When a (100)-oriented surface of CdBa₂Sb₂ (space group No. 36) (7.3-Å-thick slab) is calculated with HSEsol, the E_vac − E_VBM is 3.9 eV.
We ran DFT-r2SCAN on a neutral Sc vacancy (14-fold site) in Sc4Cu2GaAl (space group R-3m) (32-atom cell) and found that its average nearest-neighbor outward relaxation at the defect site is -0.081 Å and its largest atomic shift in the host crystal is 0.565 Å.
We ran DFT-r2SCAN on tantalum replacing yttrium (Ta(Y)) in zircon-type yttrium vanadate (substitution level 1/6) and found that its net magnetic moment of the simulation cell (spin only) is 1.942 μB and its maximum site-projected spin moment is 0.577 μB.
When Y2ScAlO6 (space group P21/c) is calculated with DFT-PBEsol, the B_0 is 192 GPa.
When the (10-10) surface of Mn2ZnC (space group P63/mmc) (7.3 Å film) is calculated with DFT-r2SCAN, the calculated band-gap energy is 0.0 eV.
We ran DFT-r2SCAN on In₆N₄PAs (space group No. 156) and found that its lattice parameter a is 3.744 Å and its unit-cell parameter c is 18.76 Å.
When bromine replacing sulfur (Br(S)) (next to 3 Cd and 1 Mg) in ordered Mg₀.₅Cd₀.₅S₀.₅Se₀.₅ (space group No. 6) (substitution level 1/8) is calculated with DFT-r2SCAN, the substitution energy is 1.3 eV.
When Pd₃Rh₃ScY₅ (space group No. 44) is calculated with DFT-PBEsol, the polycrystalline longitudinal sound velocity is 4.526 km/s, the transverse wave speed c_T in a polycrystalline solid is 2.160 km/s and the elastic-constant Debye temperature T_D is 268.7 K.
We ran DFT-r2SCAN on a (010)-oriented surface of InCuSrSe₃ (space group No. 11) (10.1-Å-thick slab) and found that its calculated band-gap energy is 1.3 eV.
We ran DFT-PBEsol on Co₅Mo₂Cr (space group No. 65) and found that its formation energy from the elements is 0.0 eV/atom.
When potassium replacing barium (K(Ba)) (13-fold site) in GaBa₅Si₂ (space group No. 69) (substitution level 1/20) is calculated with r²SCAN+SOC (remark: doubtful: it includes the strain energy of another functional's geometry), the substitution energy is 0.9 eV.
When neutral titanium on the tantalum site (Ti(Ta)) in TaTi₂HfN₄ (space group No. 25) (cell size N_atoms = 32) is calculated with MS2, the density of states N(E) averaged over approximately E_F ± 0.4 eV is 0.393 states/eV per atom.
Experiment gives undoped Cu2ZnSnSe4 (kesterite, I-4) a band gap of 1.05 eV (direct, at zone centre, diffuse reflectance and transmission). We ran DFT-HSE06 on tungsten replacing tin (W(Sn)) in kesterite copper zinc tin selenide (substitution level 1/5) and found that its calculated largest spacing between adjacent energy levels near the Fermi level is 0.804 eV, its calculated energy gap between occupied and unoccupied states is 0.804 eV, its net magnetic moment of the simulation cell (spin only) is 2 μB and its maximum site-projected spin moment is 1.315 μB.
When a (10-11)-oriented surface of NiIr₄ (space group No. 166) (9.3-Å-thick slab) is calculated with MS-B86bl (remark: doubtful: it includes the strain energy of another functional's geometry), the specific surface energy is 3.1 J m⁻².
When a sheet of Mg2Ga2S5 (space group P-3m1) (2 layers) is calculated with r²SCAN+rVV10, the cleavage energy is 0.3 J m⁻².
When InPtRhHf (space group No. 119) is calculated with MACE-MPA-0 (machine-learned potential), the V/N is 17 A^3/atom.
When PdCs₂H₂ (space group No. 139) is calculated with N12, the V/N is 27 A^3/atom.
We ran DFT-HSE06 on gallium replacing zinc (Ga(Zn)) in ZnRhCa (space group No. 12) (substitution level 1/12) and found that its substitution energy is -0.7 eV.
When Ni₂RuW (space group No. 119) is calculated with DFT-PBEsol, the V/N is 12 A^3/atom.
We ran DFT-HSE06 on ordered Sn₀.₁₂₅Ge₀.₂₅Si₀.₆₂₅ (space group No. 156) and found that its density of states N(E) averaged over approximately E_F ± 0.4 eV is 0.066 states/eV per atom.
We ran DFT-r2SCAN on cadmium replacing germanium (Cd(Ge)) in stannite-type CZGS (substitution level 1/4) (remark: doubtful: the moment doesn't fit the electron count, so bands are partly filled on this k-mesh) and found that its net magnetic moment of the simulation cell (spin only) is 0.593 μB and its maximum site-projected spin moment is 0.043 μB.
We ran DFT-r2SCAN on a (010)-oriented surface of Ti₅C₄O (space group No. 71) (8.5-Å-thick slab) and found that its work function φ is 3.5 eV.
When the neutral oxygen self-interstitial (Oᵢ) in Mn₃TeO₈ (space group No. 3) (cell size N_atoms = 24) is calculated with HSEsol, the net magnetic moment of the simulation cell (spin only) is 22 μB and the maximum site-projected spin moment is 3.501 μB.
When MoV₂Ti (space group No. 225) is calculated with PET-MAD-S 1.6 (machine-learned potential) (remark: without LO-TO splitting), the ω_max(Γ) is 268 cm-1.